DFT results

rhombohedral In2 Sb1 Te1 in R-3m by r2SCAN, for the best-conducting or the mean polarisation -> ħω_p of the lowest plasmon (most conductive polarisation or polarisation average) 14.01 eV
rhombohedral K1 Ni2 Te3 in R-3m by r2SCAN+rVV10 -> ρ 5.58 g/cc, decomposition energy ΔE<sub>d</sub> (compound minus competing phases) 48 meV per atom, cohesive energy per atom 3.47 eV atom⁻¹
elpasolite Na<sub>2</sub>LiAlH<sub>6</sub> by HSE06 -> calculated E<sub>gap</sub> 3.83 eV
hexagonal Cu2 Li2 Na1 P2 in P6<sub>3</sub>mc by r2SCAN -> ρ 3.39 g/cc, decomposition energy ΔE<sub>d</sub> (compound minus competing phases) 30 meV per atom, cohesive energy per atom 3.20 eV atom⁻¹, density of states at the Fermi level 0.15 per eV per atom